{"formula": "TaNbAsP", "sg": "Cm", "xc": "GGA-PBEsol", "ΔHf [eV atom⁻¹]": -0.9}
{"formula": "Pd8TeS", "sg": "P-4", "xc": "rSCAN", "ΔHf [eV atom⁻¹]": -0.2}
{"formula": "Pd13Cu3", "sg": "Amm2", "case": "point defect C_{i}⁰, 32-atom supercell", "xc": "GGA-PBEsol", "mean density of states in a window of roughly ±0.4 eV centred on EF [states/eV per atom]": 1.178}
{"formula": "FePt4Pd", "sg": "P4/mmm", "xc": "r²SCAN", "remark": "doubtful: it includes the strain energy of another functional's geometry", "ΔHf [eV atom⁻¹]": -0.2}
{"formula": "Ga2TeSe2", "sg": "P1", "xc": "PET-OMat-S+D3(BJ) (machine-learned potential)", "ΔHf [eV atom⁻¹]": -0.5}
{"formula": "CoAg2Al2", "sg": "I4mm", "case": "point defect Cd_{Al} (12-fold site), 1 in every 10 substituted", "xc": "r²SCAN", "remark": "doubtful", "M_tot per cell [Bohr magnetons]": 5.075}
{"formula": "Sc5SbSe5", "case": "(100) film, about 12 Å thick (on the ordered crystal's own axes)", "xc": "HSE", "remark": "doubtful: this k-mesh is coarse for a metal", "workfunction [eV]": 3.8}
{"formula": "NbW4(110) surface", "sg": "C2/m", "case": "d_slab = 8.5 Å", "xc": "optB88-vdW", "mean density of states in a window of roughly ±0.2 eV centred on EF [states/eV per atom]": 0.823}